Relaxed structures from a DFT study of interstitial Na at the threading screw (c-type) dislocation in GaN (P63mc)

They can include metastable forms and reference structures, such as a clean host or a free molecule. Learned potentials proposed many of the starting structures, and made any amorphous part.

The defect in the dipole's cell (Ga336N336Na, charge -2, net moment 0.3 μB), relaxed in r2SCAN:
673
Lattice="17.5781 -19.2567 2.5678 20.6375 19.2567 -2.5087 0 0 10.3674" pbc="T T T"
N 15.384 13.277 -1.423
N 16.965 10.522 -1.346
N 23.308 10.565 -1.282
N 24.895 13.336 -1.283
N 20.144 10.536 -1.239
N 18.575 13.271 -1.216
N 21.732 13.315 -1.168
N 20.148 16.061 -0.986
N 23.307 16.09 -1.006
Ga 13.742 8.694 -0.921
Ga 26.494 8.761 -0.829
Ga 15.341 11.439 -0.816
Ga 16.931 8.696 -0.679
Ga 24.914 11.49 -0.708
Ga 15.332 5.946 -0.649
Ga 24.895 6 -0.604
Ga 20.126 8.709 -0.579
Ga 23.313 8.733 -0.629
Ga 18.54 11.434 -0.625
Ga 21.727 11.467 -0.589
Ga 16.962 14.147 -0.608
Ga 18.525 5.961 -0.486
Ga 21.713 5.979 -0.468
Ga 20.136 14.199 -0.482
Ga 23.323 14.224 -0.513
N 4.273 3.247 -0.275
Ga 16.938 3.211 -0.306
Ga 23.287 3.248 -0.274
Ga 18.544 16.931 -0.303
Ga 21.719 16.959 -0.254
Ga 20.119 3.225 -0.239
Ga 12.197 0.461 0.031
Ga 15.377 0.464 0.008
Ga 18.557 0.468 0.03
Ga 24.87 0.514 0.047
N 7.504 3.235 0.042
N 33.034 3.323 0
Ga 21.725 0.482 0.053
N 9.267 0.385 0.232
Ga 2.664 2.29 0.203
Ga 17.002 -2.286 0.339
Ga 31.411 2.236 0.341
Ga 5.843 2.287 0.337
Ga 34.587 2.261 0.307
Ga 23.373 -2.262 0.407
Ga 13.823 -2.286 0.494
N 9.053 5.956 0.493
N 31.227 5.97 0.535
Ga 26.553 -2.23 0.626
N 10.616 8.705 0.688
Ga 24.973 -5.015 0.788
N 8.949 -3.147 0.782
N 10.739 3.219 0.8
N 29.653 3.185 0.838
Ga 32.91 5.084 0.823
N 29.653 8.733 0.787
N 7.43 -5.92 0.935
Ga 12.243 -5.023 0.92
Ga 10.635 -2.244 0.945
Ga 9.055 2.385 0.86
Ga 7.398 5.033 0.86
N 12.219 5.946 0.97
N 28.056 5.974 1.049
N 13.786 8.695 1.034
Ga 26.559 -7.79 1.075
N 31.387 -3.202 1.085
Ga 8.983 7.781 1.142
N 26.471 8.741 1.122
N 15.387 11.43 1.137
Ga 10.649 -7.766 1.163
Ga 28.135 -5.024 1.176
N 24.891 11.501 1.245
N 5.82 -3.165 1.314
N 15.363 5.919 1.307
N 16.956 8.682 1.274
N 23.302 8.723 1.324
N 18.555 11.444 1.328
N 16.992 14.182 1.345
Ga 29.733 -7.798 1.432
Ga 9.064 -4.983 1.376
N 34.592 -3.269 1.445
N 13.797 3.135 1.447
Ga 10.58 5.025 1.386
N 24.889 5.958 1.352
N 20.13 8.699 1.374
N 21.721 11.476 1.364
N 23.31 14.252 1.441
Ga 7.474 -7.762 1.527
Ga 29.694 -2.295 1.486
N 26.512 3.176 1.466
Ga 29.702 4.99 1.454
N 18.539 5.931 1.468
N 21.715 5.947 1.486
Ga 12.157 7.786 1.533
N 20.144 14.226 1.472
Ga 31.326 -5.059 1.646
Ga 28.103 7.815 1.618
Ga 13.75 10.534 1.635
N 33.12 -0.607 1.656
N 7.171 -0.377 1.657
N 28.235 0.398 1.734
N 16.962 3.164 1.65
N 20.138 3.18 1.715
N 23.318 3.188 1.678
N 18.564 16.975 1.653
N 21.724 16.998 1.701
Ga 5.878 -5.028 1.793
N 1.061 -0.42 1.816
N 4.184 -0.394 1.788
N 36.137 -0.446 1.845
Ga 15.337 7.78 1.842
Ga 26.515 10.575 1.751
Ga 15.366 13.251 1.81
Ga 7.404 -2.256 1.888
Ga 13.742 5.024 1.874
Ga 26.517 5.057 1.927
Ga 24.918 7.814 1.904
Ga 16.944 10.522 1.885
Ga 23.327 10.562 1.949
Ga 24.927 13.323 1.946
N 29.485 -0.361 2.007
N 12.248 0.28 1.987
N 15.408 0.391 1.964
N 18.58 0.417 1.985
N 21.765 0.427 2.009
N 24.968 0.42 2.007
Ga 28.209 2.338 2.015
Ga 18.533 7.788 2.011
Ga 21.727 7.803 2.034
Ga 20.138 10.539 1.995
Ga 18.553 13.267 2.021
Ga 32.976 -2.431 2.079
Ga 31.464 0.185 2.127
Ga 12.226 2.214 2.06
Ga 16.936 5.04 2.114
Ga 23.322 5.062 2.146
Ga 21.735 13.3 2.064
N 15.494 -16.006 2.22
N 18.662 -16.01 2.209
Ga 4.259 -2.28 2.177
N 31.844 2.034 2.205
N 2.666 2.349 2.158
N 34.703 2.284 2.235
Ga 20.13 5.051 2.196
Ga 20.137 16.036 2.245
Ga 23.328 16.058 2.223
N 17.012 -2.339 2.294
N 20.202 -2.324 2.282
Ga 8.812 0.343 2.303
Ga 15.371 2.285 2.332
N 5.824 2.378 2.285
N 13.835 -2.367 2.445
N 23.404 -2.317 2.365
Ga 18.549 2.298 2.423
Ga 21.737 2.31 2.441
Ga 24.941 2.321 2.356
N 17.025 -13.276 2.474
N 20.228 -13.275 2.489
N 18.611 -5.068 2.494
N 21.808 -5.059 2.543
N 13.83 -13.244 2.613
N 18.616 -10.541 2.595
N 17.014 -7.807 2.632
N 20.213 -7.802 2.617
N 15.416 -5.083 2.594
N 26.639 -2.328 2.604
Ga 34.53 0.396 2.584
Ga 37.692 0.445 2.61
Ga 2.624 0.461 2.562
Ga 5.731 0.474 2.572
Ga 17.075 -16.969 2.745
N 23.433 -13.284 2.677
N 15.416 -10.534 2.675
N 21.82 -10.539 2.675
N 25.004 -5.046 2.743
Ga 16.997 -0.455 2.719
Ga 20.175 -0.444 2.73
N 13.81 -7.816 2.804
N 23.411 -7.795 2.754
Ga 13.841 -0.464 2.767
Ga 23.367 -0.426 2.77
Ga 26.579 -0.411 2.793
N 8.967 2.266 2.814
N 7.427 5.063 2.813
N 32.861 5.1 2.763
N 12.195 -10.535 2.926
N 25.014 -10.548 2.908
N 12.231 -5.093 2.872
N 10.679 -2.427 2.905
Ga 18.624 -14.216 3.03
N 26.594 -7.804 3.03
Ga 18.611 -3.2 2.994
Ga 21.798 -3.186 3.033
Ga 4.229 3.216 2.956
Ga 33.165 3.21 2.95
Ga 15.437 -14.221 3.077
Ga 21.804 -14.217 3.128
N 10.607 -7.771 3.12
N 28.183 -5.081 3.134
Ga 15.44 -3.213 3.08
Ga 10.718 -0.539 3.113
N 9.029 7.772 3.1
Ga 17.024 -11.465 3.22
Ga 20.207 -11.461 3.226
Ga 17.027 -5.959 3.212
Ga 20.206 -5.949 3.189
Ga 24.997 -3.16 3.2
Ga 15.434 -8.712 3.344
Ga 18.616 -8.709 3.254
Ga 21.797 -8.703 3.32
Ga 23.387 -5.938 3.315
N 9.011 -4.994 3.337
Ga 7.388 3.181 3.258
N 10.626 4.976 3.346
Ga 23.386 -11.466 3.392
Ga 13.841 -11.449 3.377
N 29.779 -7.805 3.389
Ga 13.851 -5.976 3.395
Ga 12.301 -3.243 3.375
N 29.888 -2.543 3.419
N 29.538 5.023 3.429
Ga 24.969 -8.712 3.534
N 7.43 -7.754 3.484
N 12.2 7.756 3.49
Ga 12.236 -8.708 3.586
Ga 26.545 -5.959 3.604
N 31.412 -5.106 3.597
N 28.037 7.831 3.568
N 13.785 10.531 3.591
Ga 10.646 -11.475 3.725
Ga 10.655 -5.935 3.742
Ga 28.163 -3.25 3.706
Ga 8.981 5.929 3.718
N 26.475 10.584 3.704
N 5.846 -4.981 3.751
N 7.433 -2.174 3.848
N 13.789 4.985 3.831
Ga 31.232 5.896 3.75
N 15.369 7.764 3.797
N 16.959 10.535 3.838
N 15.374 13.306 3.763
Ga 9.061 -8.694 3.935
Ga 28.145 -8.714 3.861
N 26.417 5.051 3.881
N 24.876 7.814 3.857
Ga 10.569 8.703 3.916
N 20.134 10.551 3.946
N 23.304 10.568 3.902
N 24.892 13.336 3.9
Ga 29.742 -5.971 4.011
Ga 9.082 -3.167 3.988
N 33.016 -2.359 4.029
Ga 29.697 -0.718 3.986
Ga 31.185 1.986 3.999
N 12.241 2.171 4.004
N 27.813 2.239 3.96
Ga 10.567 3.14 3.994
N 18.541 7.78 3.964
N 21.711 7.798 3.986
Ga 29.692 8.717 4.012
N 18.549 13.309 3.973
N 21.721 13.325 4.017
N 4.261 -2.234 4.133
N 31.406 0.098 4.118
N 16.953 5.011 4.068
N 20.119 5.028 4.148
N 23.275 5.043 4.098
Ga 7.478 -5.929 4.163
Ga 12.148 5.934 4.197
N 20.12 16.085 4.201
N 23.296 16.095 4.178
Ga 31.376 -3.306 4.341
N 15.373 2.242 4.285
N 24.79 2.271 4.299
Ga 28.052 6.016 4.264
Ga 13.742 8.702 4.262
Ga 26.495 8.753 4.349
N 18.536 2.261 4.375
N 21.684 2.271 4.39
Ga 29.359 3.293 4.435
Ga 15.338 11.459 4.367
Ga 5.9 -3.176 4.54
N 34.508 0.449 4.546
N 2.658 0.501 4.516
N 5.857 0.535 4.504
Ga 15.331 5.95 4.534
Ga 16.929 8.705 4.504
Ga 24.913 11.489 4.473
N 37.691 0.487 4.566
Ga 24.885 6.001 4.585
Ga 20.121 8.719 4.604
Ga 23.31 8.736 4.554
Ga 18.529 11.458 4.557
Ga 21.722 11.474 4.594
Ga 16.932 14.213 4.572
N 17.11 -16.926 4.701
Ga 34.55 -3.269 4.69
N 13.773 -0.516 4.722
N 16.969 -0.495 4.673
N 20.146 -0.485 4.684
N 23.302 -0.481 4.722
Ga 13.734 3.197 4.67
Ga 26.389 3.257 4.708
Ga 18.521 5.965 4.697
Ga 21.706 5.983 4.715
Ga 20.124 14.217 4.703
Ga 23.318 14.227 4.671
N 26.398 -0.484 4.758
N 18.594 -3.228 4.948
Ga 7.51 -0.408 4.897
N 4.264 3.244 4.912
Ga 16.934 3.212 4.877
Ga 20.11 3.225 4.942
Ga 23.267 3.244 4.906
N 32.886 3.18 4.91
Ga 18.515 16.968 4.887
Ga 21.706 16.968 4.93
N 15.43 -14.177 5.038
N 18.625 -14.168 4.986
N 15.389 -3.238 5.035
N 21.796 -3.223 4.989
Ga 32.912 -0.551 4.955
Ga 1.067 -0.463 5.046
Ga 4.266 -0.45 5.024
Ga 28.025 0.511 4.995
N 21.813 -14.162 5.082
N 20.209 -5.962 5.143
Ga 36.098 -0.485 5.073
N 10.465 -0.412 5.092
N 17.013 -11.433 5.174
N 20.214 -11.431 5.179
N 18.611 -8.699 5.207
N 17.004 -5.967 5.165
N 25.007 -3.216 5.162
Ga 12.195 0.46 5.214
Ga 15.376 0.464 5.192
Ga 18.555 0.468 5.213
Ga 21.724 0.481 5.236
Ga 24.871 0.513 5.23
N 7.499 3.233 5.227
N 13.809 -11.432 5.334
N 23.413 -11.444 5.346
N 15.405 -8.7 5.298
N 21.815 -8.7 5.274
N 23.415 -5.96 5.272
N 12.165 -3.211 5.338
Ga 18.662 -16.047 5.446
N 13.792 -5.969 5.351
N 9.263 0.382 5.416
Ga 2.651 2.287 5.389
Ga 34.453 2.262 5.445
Ga 15.555 -16.061 5.487
N 12.192 -8.712 5.543
N 25.013 -8.713 5.49
Ga 17.001 -2.287 5.523
Ga 20.187 -2.279 5.509
Ga 5.837 2.286 5.521
N 26.613 -5.954 5.562
Ga 23.374 -2.263 5.589
Ga 17.028 -13.295 5.7
Ga 20.207 -13.289 5.72
N 10.591 -11.49 5.685
N 10.589 -5.939 5.702
Ga 18.607 -5.035 5.725
N 28.238 -3.157 5.668
Ga 13.822 -2.287 5.678
N 31.181 5.939 5.717
N 9.05 5.955 5.676
Ga 13.845 -13.295 5.848
Ga 18.612 -10.54 5.826
N 28.194 -8.723 5.818
Ga 20.204 -7.785 5.847
Ga 15.422 -5.043 5.825
Ga 21.794 -5.027 5.772
Ga 26.551 -2.227 5.813
Ga 23.384 -13.298 5.904
Ga 15.427 -10.544 5.907
Ga 21.796 -10.538 5.905
N 9.015 -8.7 5.891
Ga 17.018 -7.79 5.863
Ga 32.879 5.003 5.935
N 10.615 8.705 5.872
Ga 13.827 -7.798 6.034
Ga 23.389 -7.782 5.983
N 29.787 -5.948 5.968
Ga 24.975 -5.013 5.972
N 8.947 -3.149 5.967
Ga 9.051 2.383 6.043
N 10.735 3.218 5.983
Ga 7.396 5.032 6.043
N 29.645 8.741 5.97
Ga 12.227 -10.562 6.15
Ga 24.978 -10.549 6.137
N 7.429 -5.924 6.119
Ga 12.241 -5.026 6.104
Ga 10.633 -2.246 6.129
N 12.216 5.946 6.153
N 27.947 6.091 6.213
N 13.785 8.696 6.217
Ga 10.647 -7.774 6.346
Ga 26.565 -7.779 6.259
N 31.361 -3.143 6.28
N 29.167 3.427 6.293
Ga 8.982 7.78 6.326
N 26.435 8.785 6.302
N 15.385 11.434 6.319
Ga 28.148 -4.991 6.358
Na 31.239 2.825 6.385
N 24.879 11.517 6.427
N 5.815 -3.166 6.498
N 15.359 5.92 6.49
N 24.849 5.98 6.538
N 16.952 8.684 6.457
N 23.287 8.733 6.507
N 18.551 11.448 6.508
N 21.715 11.482 6.547
N 16.99 14.188 6.52
Ga 29.735 -7.783 6.616
Ga 9.063 -4.986 6.56
N 34.525 -3.166 6.642
N 13.793 3.135 6.63
Ga 10.578 5.024 6.568
N 20.123 8.704 6.556
N 23.307 14.258 6.624
Ga 7.473 -7.768 6.71
Ga 29.73 -2.154 6.697
N 26.316 3.194 6.657
Ga 29.556 5.173 6.709
N 18.53 5.934 6.651
N 21.696 5.954 6.668
Ga 12.156 7.786 6.716
N 20.142 14.231 6.655
Ga 31.321 -5.017 6.83
N 7.164 -0.378 6.84
N 16.952 3.165 6.833
Ga 28.062 7.887 6.808
Ga 13.749 10.535 6.817
N 18.569 16.988 6.839
N 20.113 3.182 6.897
N 23.25 3.193 6.861
Ga 26.501 10.602 6.937
N 21.728 17.002 6.883
Ga 5.876 -5.029 6.977
N 1.03 -0.408 7.001
N 4.17 -0.392 6.973
N 36.064 -0.4 7.032
N 32.804 -0.304 6.958
N 28.202 0.402 6.96
Ga 15.335 7.781 7.025
Ga 15.367 13.251 6.991
Ga 7.401 -2.257 7.072
N 15.405 0.391 7.148
Ga 13.74 5.024 7.057
Ga 26.474 5.075 7.097
Ga 24.902 7.83 7.088
Ga 16.943 10.523 7.068
Ga 23.321 10.569 7.133
Ga 24.923 13.332 7.13
Ga 32.895 -2.26 7.24
N 12.245 0.28 7.171
N 18.574 0.416 7.169
N 21.753 0.425 7.193
N 24.947 0.419 7.196
Ga 12.223 2.214 7.243
Ga 27.962 2.345 7.222
Ga 18.529 7.79 7.195
Ga 21.719 7.808 7.217
Ga 20.135 10.541 7.177
Ga 18.554 13.267 7.2
Ga 21.734 13.303 7.246
N 29.534 -0.209 7.257
N 2.632 2.352 7.343
Ga 16.931 5.04 7.297
Ga 23.299 5.067 7.327
N 15.445 -16.033 7.441
N 18.639 -16.019 7.401
Ga 4.253 -2.279 7.361
N 34.41 2.398 7.432
Ga 20.119 5.052 7.379
Ga 20.142 16.038 7.428
Ga 23.33 16.061 7.406
N 17.01 -2.34 7.477
N 20.199 -2.328 7.465
N 23.399 -2.324 7.548
Ga 8.807 0.341 7.486
Ga 15.365 2.285 7.516
N 5.81 2.378 7.468
N 13.834 -2.367 7.629
Ga 18.535 2.297 7.608
Ga 21.7 2.308 7.627
Ga 24.842 2.319 7.557
N 17.012 -13.284 7.655
N 20.221 -13.279 7.674
N 18.609 -5.072 7.678
N 21.805 -5.063 7.727
Ga 2.607 0.463 7.746
N 13.8 -13.282 7.803
N 18.611 -10.545 7.779
N 17.009 -7.813 7.816
N 20.211 -7.805 7.8
N 15.415 -5.085 7.778
N 26.629 -2.342 7.793
Ga 5.723 0.474 7.755
Ga 34.464 0.486 7.751
Ga 37.657 0.456 7.8
Ga 17.044 -16.982 7.942
N 23.429 -13.285 7.861
N 15.404 -10.55 7.86
N 21.817 -10.542 7.859
N 23.41 -7.798 7.938
N 25.002 -5.051 7.928
Ga 16.994 -0.457 7.902
Ga 20.167 -0.448 7.914
Ga 31.299 0.639 7.919
N 32.833 5.125 7.926
N 13.807 -7.821 7.987
Ga 13.839 -0.465 7.95
Ga 23.353 -0.436 7.952
Ga 26.561 -0.429 7.977
N 8.96 2.264 7.996
N 7.423 5.06 7.996
N 12.187 -10.545 8.106
N 25.013 -10.548 8.092
N 12.231 -5.093 8.056
N 10.679 -2.426 8.088
Ga 4.211 3.214 8.137
Ga 18.616 -14.22 8.213
N 26.595 -7.802 8.213
Ga 18.609 -3.203 8.177
Ga 21.793 -3.191 8.217
Ga 15.427 -14.233 8.264
Ga 21.8 -14.219 8.311
N 10.608 -7.77 8.303
N 28.191 -5.076 8.313
Ga 15.439 -3.215 8.263
Ga 10.716 -0.538 8.296
N 9.027 7.768 8.283
Ga 17.017 -11.471 8.405
Ga 20.204 -11.464 8.41
Ga 18.613 -8.713 8.438
Ga 17.025 -5.963 8.395
Ga 20.204 -5.952 8.373
Ga 24.989 -3.168 8.388
Ga 7.381 3.179 8.44
Ga 15.429 -8.721 8.527
Ga 21.795 -8.705 8.504
Ga 23.385 -5.941 8.499
N 9.012 -4.993 8.52
N 31.169 2.48 8.517
Ga 32.928 3.296 8.469
N 10.625 4.973 8.529
Ga 13.825 -11.468 8.562
Ga 23.384 -11.467 8.576
N 29.78 -7.802 8.572
Ga 13.85 -5.979 8.578
Ga 12.301 -3.243 8.559
N 29.902 -2.49 8.63
N 29.573 5.154 8.646
Ga 24.97 -8.712 8.717
N 7.428 -7.748 8.667
N 12.199 7.751 8.673
Ga 12.234 -8.712 8.767
Ga 26.549 -5.956 8.784
N 31.411 -5.094 8.778
N 28.035 7.853 8.763
N 13.785 10.52 8.774
Ga 10.641 -11.482 8.895
Ga 10.656 -5.934 8.925
N 5.846 -4.978 8.934
Ga 28.172 -3.245 8.869
Ga 8.978 5.926 8.901
Ga 31.273 5.977 8.943
N 26.473 10.591 8.891
Ga 28.145 -8.713 9.043
N 7.435 -2.173 9.031
N 13.79 4.983 9.015
N 15.369 7.759 8.981
N 24.879 7.818 9.042
Ga 9.062 -8.687 9.117
N 26.438 5.068 9.058
N 18.545 7.774 9.148
Ga 10.567 8.697 9.1
Ga 29.744 -5.969 9.195
Ga 9.084 -3.166 9.17
N 33.033 -2.339 9.167
N 12.242 2.17 9.188
N 27.901 2.29 9.151
Ga 10.567 3.139 9.179
Ga 29.529 3.318 9.249
N 21.716 7.793 9.17
Ga 29.694 8.735 9.197
Ga 7.479 -5.925 9.347
N 4.264 -2.233 9.316
Ga 29.708 -0.718 9.319
N 16.956 5.009 9.252
N 20.124 5.026 9.333
N 23.285 5.044 9.281
Ga 12.148 5.93 9.381
Ga 31.397 -3.301 9.518
N 15.375 2.242 9.469
N 24.833 2.288 9.506
Ga 28.057 6.041 9.473
N 18.542 2.261 9.561
N 21.7 2.274 9.58
Ga 5.902 -3.174 9.724
N 2.669 0.503 9.697
N 5.863 0.536 9.687
N 34.562 0.503 9.696
N 37.714 0.494 9.75
N 17.02 -16.914 9.894
Ga 34.562 -3.276 9.86
N 13.775 -0.515 9.905
N 16.97 -0.495 9.857
N 20.148 -0.484 9.868
N 23.302 -0.479 9.905
N 26.393 -0.478 9.933
N 31.363 0.2 9.862
Ga 13.735 3.196 9.854
Ga 26.448 3.277 9.886
N 18.595 -3.228 10.132
Ga 33.033 -0.613 10.104
Ga 7.515 -0.406 10.08
N 15.409 -14.16 10.217
N 18.611 -14.168 10.167
N 15.391 -3.236 10.219
N 21.797 -3.222 10.173
Ga 1.081 -0.463 10.231
Ga 4.274 -0.45 10.207
Ga 28 0.547 10.151
N 21.805 -14.164 10.264
N 17.005 -5.966 10.349
N 20.209 -5.962 10.327
N 25.005 -3.217 10.348
Ga 36.123 -0.475 10.258
N 10.467 -0.411 10.274
N 17.009 -11.434 10.358
N 20.211 -11.434 10.363
N 18.61 -8.7 10.391
N 13.805 -11.419 10.514
N 23.409 -11.448 10.53
N 15.406 -8.697 10.48
N 21.813 -8.702 10.457
N 13.795 -5.963 10.534
N 23.413 -5.962 10.455
N 12.166 -3.209 10.521
Ga 15.423 -16.048 10.64
Ga 18.615 -16.046 10.625
N 12.196 -8.696 10.724
N 25.008 -8.719 10.673
N 26.604 -5.969 10.742
Ga 20.188 -2.279 10.694
N 28.215 -3.207 10.828
Ga 17.017 -13.299 10.887
Ga 20.199 -13.293 10.902
N 10.598 -11.442 10.856
N 10.59 -5.933 10.885
Ga 18.608 -5.034 10.908
Ga 13.833 -13.283 11.022
Ga 18.61 -10.542 11.009
N 28.191 -8.731 11.001
Ga 17.019 -7.789 11.046
Ga 20.203 -7.786 11.031
Ga 15.424 -5.04 11.008
Ga 21.793 -5.027 10.956
Ga 23.38 -13.301 11.087
Ga 15.427 -10.541 11.089
Ga 21.794 -10.541 11.088
N 9.015 -8.687 11.074
Ga 13.831 -7.791 11.218
Ga 23.387 -7.784 11.167
N 29.783 -5.967 11.152
Ga 24.975 -10.554 11.32
Ga 12.234 -10.538 11.335
